DFT results

Nb3TaMo4 in P4/mmm; rMS-RPBEl; electronic DOS in a window of about ±0.2 eV centered on the Fermi energy 0.579 states/eV per atom
tetragonal Ag2CuGeS4 in I-4, no. 82; r²SCAN; electronic DOS in a window of about ±0.2 eV centered on the Fermi energy 0.732 states/eV per atom